DFT results

Formula, Space group, Theory, Y 4d electron count per atom (filled states), Normalized first moment of the occupied Y 4d projected density of states about E_F [eV], Co 3d electron count per atom (filled states), Normalized first moment of the occupied Co 3d projected density of states about E_F [eV], Sn 5s electron count per atom (filled states), Normalized first moment of the occupied Sn 5s projected density of states about E_F [eV]
Y3Co2Sn7, Cmmm, r²SCAN, 2.2, -2.40, 8.1, -1.60, 1.4, -7.67